Simulation summary

[VASP (HSE06, coarse mesh)] InAs under +1.2% strain: bimolecular radiative recombination coefficient B = 0.410 10⁻¹⁰ cm³/s, log10(direct Auger coefficient C_p) = -27.49 cm⁶/s, valley offset ΔE from Γ to the lower of X and L = 1.19 eV
[golden rule on k·p from HSE with spin-orbit coupling, exact exchange interpolated by composition] AlIn3Sb4 under −1% strain: bimolecular radiative recombination coefficient B = 1.51 10⁻¹⁰ cm³/s
[VASP (HSE06, coarse mesh)] Ga3InAs4 under +1.5% strain: bimolecular radiative recombination coefficient B = 1.10 10⁻¹⁰ cm³/s, log10 of the direct electron Auger coefficient C_n = -30.09 cm⁶/s, log10(direct Auger coefficient C_p) = -27.98 cm⁶/s, valley offset ΔE from Γ to the lower of X and L = 0.586 eV